Calculated properties

Within r2SCAN meta-GGA, the (10-2) surface of FeCoSi2 (P2_1) is found to have a vacuum work function of 4.63 eV.